zinc-blende gallium antimonide, (110) in-plane biaxial strain of +3%, no out-of-plane cell relaxation | DFT (r2SCAN) | energy relative to the unstrained cell: 19.75 meV/atom | mean in-plane stress, positive in tension: 3.387 GPa
Rb5NaO2Te in No. 123 | DFT (r2SCAN) | formation energy: -1.1 eV/atom